Simulation summary

According to r2SCAN+U, Y2MgSiO6 (#14) has an enthalpy of formation of -3.54 eV atom⁻¹.
At the r²SCAN level, Fe7Si (#200) shows a largest site-resolved magnetic moment of 2.88 μB, a net magnetization of 2.21 T, a spin polarization ratio at the Fermi energy (absolute value) of 39 % and an energy by which FM order is favored over the best competing order of 125 meV per magnetic atom.
According to r2SCAN+rVV10, Ag2CuPO4 (P21/c) (remark: the magnetic order is undecided) has a largest site-resolved magnetic moment of 0.67 μB, a net magnetization of 0.11 T, a spin polarization ratio at the Fermi energy (absolute value) of 71 % and an energy by which FM order is favored over the best competing order of -0.1 meV per magnetic atom.
According to HSE06, Bi6RuO12 (#2) has a theoretical band gap Eg of 0.43 eV.
At the r²SCAN level, Tl5Si2 (Imma) shows a volume of 27.3 Å³ per atom.
According to r²SCAN, LiMnOs3 (#129) has a magnetization M of 0.00 μB/atom.
At the r2SCAN+rVV10 level, Fe2PdS4 (#35) shows a largest site-resolved magnetic moment of 3.43 μB, a net magnetization of 0.18 T, a spin polarization ratio at the Fermi energy (absolute value) of 90 % and an energy by which FM order is favored over the best competing order of -281 meV per magnetic atom.
According to r2SCAN+rVV10, Nb6Mn6BeGe5 (#189) (remark: the magnetic order is undecided) has a magnetization M of 0.00 μB/atom.
According to r²SCAN, Ca2LaSe (#129) has a volume of 35.9 Å³ per atom.
According to r²SCAN, Ca4YAl5O10 (#14) (without spin polarization) has a volume of 12.6 Å³ per atom.
At the r2SCAN+rVV10 level, CrIr2O7 (#14) shows an enthalpy of formation of -1.23 eV atom⁻¹.
At the r²SCAN level, Ca4Y2Mn3Al9 (#164) shows a shear modulus of 52 GPa and a Young's modulus of 123 GPa.
At the HSE06+D3 level, GeSi2Te5 (#14) shows a theoretical band gap Eg of 0.85 eV.
According to r2SCAN+DMFT on the frontier bands at 600 K, LiTiO2 (#141) (bands: r2scan, kelvin: 600) has an instantaneous m_loc along one axis (DMFT, frontier bands) of 1 μB.
According to r²SCAN, the (011) facet of Hf2Ta2HgSi (#22) has a work function φ of 4.04 eV.
At the r²SCAN level, BaGa2GeTe5 (#139) shows an enthalpy of formation of -0.42 eV atom⁻¹.
According to r²SCAN, Zr2Re (#63) (without spin polarization) has a crystal density of 10.33 g/cc, an E_coh of 6.51 eV atom⁻¹ and an electronic density of states at the Fermi level N(EF) of 0.611 per eV per atom.
According to r²SCAN, Sc2RhSb (#225) has an enthalpy of formation of -0.77 eV atom⁻¹.
At the r²SCAN level, CaMg3Nb5 (Cm) shows a magnetization M of 0.00 μB/atom.
At the r²SCAN level, Ca3TiO5 (#14) (without spin polarization) shows an enthalpy of formation of -3.29 eV atom⁻¹.
According to r²SCAN, BaScCo3 (#160) has a volume of 24.9 Å³ per atom.
At the r²SCAN level, Nb3VN4 (#194) shows a crystal density of 7.70 g/cc, an energy above the lowest-energy combination of other phases of 34 meV per atom, an E_coh of 6.70 eV atom⁻¹ and an electronic density of states at the Fermi level N(EF) of 0.26 per eV per atom.
According to r²SCAN, BiOsO4 (#52) has a volume of 13.0 Å³ per atom.
Experiment gives ZnO (P63mc) a cohesive energy of 174 kcal/mol (four-coordinate structure). Experiment gives ZnO (zincite, P63mc) a density of 5.606 g/cm³. According to r²SCAN, ZnO (#194) has a crystal density of 6.91 g/cc, an energy above the lowest-energy combination of other phases of 150 meV per atom and an E_coh of 3.64 eV atom⁻¹.
According to the RPA on formation and cohesion (on r2SCAN's orbitals), antiperovskite Mn3AgN (Pm-3m) has a RPA cohesive energy of 3.20 eV atom⁻¹.
At the r2SCAN+rVV10 level, CuPtMo2S6 (#5) shows a crystal density of 5.39 g/cc, an energy above the lowest-energy combination of other phases of 112 meV per atom, an E_coh of 4.72 eV atom⁻¹ and an electronic density of states at the Fermi level N(EF) of 0.12 per eV per atom.
According to r2SCAN+U+rVV10, CsFeTi2O6 (Immm) has a magnetization M of 0.00 μB/atom.
According to r2SCAN+rVV10, CrRuTe3 (#12) (remark: the magnetic order is undecided) has a largest site-resolved magnetic moment of 2.99 μB, a net magnetization of 0.25 T, a spin polarization ratio at the Fermi energy (absolute value) of 39 % and an energy by which FM order is favored over the best competing order of 0.0 meV per magnetic atom.
At the r²SCAN level, Co3NiIr5Pt (#6) shows a crystal density of 17.49 g/cc, an energy above the lowest-energy combination of other phases of 68 meV per atom, an E_coh of 6.00 eV atom⁻¹ and an electronic density of states at the Fermi level N(EF) of 0.81 per eV per atom.
According to r²SCAN, Y4MnCoSi4 (#11) has a spin-spiral energy gain over the lowest collinear state of 0.0 meV per magnetic atom, a turn angle per unit length of the magnetic spiral of 0 ° per nm and an angular deviation δθ from collinearity for the nearest twisted spin pair in the magnetic spiral of 0.00 °.
According to G0W0 from r2SCAN, BaV2O2F8 (P622) (start: r²SCAN) has a smallest direct energy gap from single-shot GW with r²SCAN orbitals and eigenvalues of 8.04 eV and an Eg,dir − Eg (G0W0 on r2SCAN) of 0.04 eV.
At the r²SCAN level, BeO (#43) shows an energy above the lowest-energy combination of other phases of 253 meV per atom.